DFT results

Task: estimate the HSE06+rVV10 on r2SCAN+rVV10 geometries result for Y adatom on freestanding 1H-MoS<sub>2</sub> (monolayer) with one Mo atom substituted by Re (remark: the same calculation in r2SCAN+rVV10 missed its lab check).
Answer: energy at the penetration transition state, referenced to the free atom -0.35 eV and energy at the through-sheet saddle point with respect to an adatom on the defect-free sheet 2.24 eV

Q: What does RPBE on r2SCAN+rVV10 geometries give for a wurtzite Al<sub>0.75</sub>Y<sub>0.25</sub>N(0001) film sandwiched between N-terminated ZrN(111) electrodes under short-circuit conditions (8 cation planes thick, ordered alloy with zigzag chains of the rarer cation, rock-salt ZrN strained to fit the film, single domain) (remark: the same calculation in r2SCAN+rVV10 missed its lab check; an electrode reconstructed; an interface reacted; includes any change in the interface's bonding)?
A: The switching-induced shift of the electron injection barrier (P away from minus toward the electrode) is 0.77 eV.

Q: What does r2SCAN+rVV10 give for the band of the C-C stretch of CH bonded to two C and Ru (the lower in wavenumber of 2 such; one mode per cell) at the reacting site before the step O-Ru(C5H5)* + HCOOH → O-Ru(O2CH)* + CpH (earlier: RuCp2 binds at O-H and loses Cp as CpH) on α-cristobalite SiO<sub>2</sub>(101) surface with 4.9 single silanol groups per nm² (1.6 nm² cell) (remark: such values missed their lab check in r2SCAN+rVV10)?
A: The harmonic vibrational wavenumber ν̃ is 1119 cm^-1 and the harmonic wavenumber ν̃ of the deuterated analogue (D instead of H) is 1061 cm^-1.

Task: estimate the HSE06 on r2SCAN geometries result for a Zn atom (bonded to 3 O and 1 H; to 4 O without the defect; 1.92 Å from the defect) at an O vacancy holding one H (charge +1; as H on metal; the missing O was bonded to 1 Ga and 2 Zn; nearest metals Ga at 1.7 Å, Zn at 1.9 Å, Zn at 2.1 Å, Ga at 3.2 Å and Zn at 3.2 Å) in amorphous Ga-Zn oxide (Ga:Zn = 1:5) (remark: such values missed their lab check; a learned potential made the glass).
Answer: ⁶⁷Zn NMR quadrupolar coupling parameter C_Q 34.5 MHz

Q: What does PBEsol ΔSCF on r2SCAN+rVV10 geometries give for a surface O atom (bonded to H and Ga, and to Ga of the adsorbate; 0.3 Å below the adsorbate-free surface's top heavy atom; one of 2 alike) beside the adsorbed product of the step O-GaMe2* → O-Ga(CH2)* + CH4 (earlier: GaMe3 binds at O-H and loses Me as CH4) on hydroxylated β-Ga2O3(010), with 5.8 terminal OH and 5.8 bridging OH per nm² (coverage 0.73 per nm²) (remark: its lab check passed, but had no case like this; the product may have lower forms)?
A: The O 1s BE (vs. E<sub>vac</sub> of the adsorbate-free surface, one-point calibration to experiment) is 537.63 eV and the O 1s core-level shift with respect to the substrate line is 1.86 eV.

Task: estimate the GGA-PBEsol result for V randomly substituted for Si in V<sub>3</sub>Si (space group Pm-3n) (6.2 per 100 lattice sites, or 25% of the Si sites).
Answer: smallest nearest-neighbour separation between silicon atoms 3.98 Å, shortest Si–V distance 2.57 Å and smallest nearest-neighbour separation between vanadium atoms 2.30 Å

Task: estimate the HSE06 on r2SCAN geometries result for an O atom (bonded to 4 In; 2.70 Å from the defect) at an O vacancy (charge 0; the missing O was bonded to 4 In; nearest metals In at 1.9 Å, In at 1.9 Å, In at 2.3 Å, In at 2.4 Å and In at 3.8 Å) in a-InZnO (In:Zn = 5:1) (remark: such values missed their lab check; a learned potential made the glass; it may ionize in a larger cell).
Answer: nuclear quadrupole coupling constant C_Q of ¹⁷O 2.93 MHz

Task: estimate the r2SCAN meta-GGA result for an extra Y atom in hydrogenated amorphous silicon, with 10% H (charge +1, mean over cells' lowest sites) (remark: a learned potential made the glass).
Answer: net magnetic moment (spin) 0.0 μ_B

Q: What does LAK on r2SCAN geometries give for an In atom (neighbours O at 2.00, 2.11, 2.23 and 2.38 Å; H at 2.08 Å; nearest metal Zn at 2.88 Å; 2.03 Å from the defect) at an O vacancy holding one H (charge 0; as H on metal; the missing O was bonded to 3 In; nearest metals In at 2.0 Å, In at 2.0 Å, In at 2.3 Å, Zn at 2.8 Å and Zn at 3.0 Å) in amorphous In-Ga-Zn oxide (In:Ga:Zn = 4:2:3) (remark: not checked against measurements; a learned potential made the glass; it may ionize in a larger cell; the isotropic part lacks core polarization; this form is never the stable one in HSE06)?
A: The isotropic hyperfine constant A<sub>iso</sub> of ¹¹⁵In is 231 MHz, the smallest-magnitude eigenvalue of the In-115 hyperfine matrix is 189 MHz, the A<sub>mid</sub>(¹¹⁵In) (hyperfine principal value of intermediate magnitude) is 199 MHz and the principal ¹¹⁵In hyperfine coupling constant of greatest magnitude is 305 MHz.

Q: What does HSE06 hybrid DFT give for a F<sub>O</sub>-C<sub>O</sub> pair in o-HfO<sub>2</sub> (space group Pca2<sub>1</sub>) (charge 0, spin 1/2, on the O site with 3 Hf at a mean 2.10 Å and the O site with 4 Hf at a mean 2.18 Å, about C1 symmetry, nucleus: Hf with 6 O at 2.07 to 2.30 Å and 1 C at 2.23 Å, 2.23 Å from the atom with the most spin) (remark: this charge is never the stable one; the electron may be partly the host's own)?
A: The integrated spin magnetization in the atom's Voronoi volume is 0.047 electrons, the integrated s spin density inside the atomic PAW sphere is 0.002 electrons, the site-projected net spin of p character (PAW sphere) is 0.007 electrons and the d-projected spin magnetization within the atom's PAW sphere is 0.033 electrons.

Q: What does r2SCAN+rVV10 give for the reaction Sn-O + H2O → Sn-OH + H-O of one molecule with one Sn-O bond in amorphous SnO2 (at one 2.05 Å bond picked for a low transition state, with the attacked Sn bonded to 5 O, and the leaving O to 3 Sn at angles of 106° and 126° to the bond) (remark: a learned potential made the glass)?
A: The calculated zone-center band gap of the bare supercell before adding the molecule is 1.26 eV and the calculated band gap E<sub>g</sub> of the simulation cell (Γ point, pre-reactive complex) is 1.36 eV.

Task: estimate the r2SCAN+rVV10 result for an O atom (bonded to C and Si; accepting an H bond from O) of intact adsorbed SiPh(OMe)3 on non-crystalline Al<sub>2</sub>O<sub>3</sub> carrying 7.2 OH per nm² of surface (coverage 0.45 per nm²) (remark: one small patch, and a learned potential made the glass; the surface is metastable, as it has a lower form).
Answer: bond length d(O-C) 1.44 Å, bond length d(O-Si) 1.64 Å, H···A contact length of the accepted hydrogen bond (D = O) 1.74 Å and z − z(top heavy atom of the adsorbate-free surface) 0.1 Å

Q: What does GGA-PBEsol give for the band of the Si-N stretch of NH bonded to Hf and Si (mixed with the motion of the slab's own bonds; twist of NH2 bonded to Hf and Si; 2 modes per cell) at the reacting site before the step N-Hf(NH2)(NMe2)2* + NH3 → N-Hf(NH2)2(NMe2)* + HNMe2 (earlier: Hf(NMe2)4 binds at N-H and loses NMe2 as HNMe2, then NH3 replaces the grafted group's NMe2 with NH2, releasing HNMe2) on (0001)-oriented β-Si<sub>3</sub>N<sub>4</sub> with 6.0 NH<sub>2</sub> and 6.0 NH surface species per nm² (1.5 nm² cell) (remark: not checked against measurements)?
A: The infrared intensity I<sub>⊥</sub> (per cell, field perpendicular to the surface plane) is 60 km/mol.

Q: What does RPBE-D3//r2SCAN+rVV10 give for SiMe3Cl adsorbed on hydroxylated monoclinic ZrO2(-111), with 2.3 terminal OH, 2.3 bridging OH and 2.3 H2O per nm² (coverage 0.75 per nm², intact) (remark: not checked against measurements; at best metastable, as a reacted form is lower in r2SCAN+rVV10)?
A: The electronic adsorption energy ΔE<sub>ads</sub>, exothermic negative is -0.57 eV.

Task: estimate the RPBE at r2SCAN's lattice result for C on N's site next to a vacancy of N in BN (space group F-43m) (charge +2, Cs symmetry).
Answer: defect bond length d_C-B (shortest) 1.480 Å

Q: What does r2SCAN+rVV10//rev-vdW-DF2 give for the reaction TiI4(g) + 2 SiHCl3(g) + 2 H2(g) → TiSi(s) + SiCl4(g) + 2 HCl(g) + 4 HI(g) (remark: this method missed its lab check, putting depositions too far uphill)?
A: The ΔE<sub>el</sub> for the reaction is 4.69 eV, the free energy of reaction, ΔG<sub>r</sub>, at 200 °C and a partial pressure of 1 bar for each gas is 3.36 eV, the free energy of reaction, ΔG<sub>r</sub>, at 300 °C and a partial pressure of 1 bar for each gas is 3.11 eV and the free energy of reaction, ΔG<sub>r</sub>, at 400 °C and a partial pressure of 1 bar for each gas is 2.86 eV.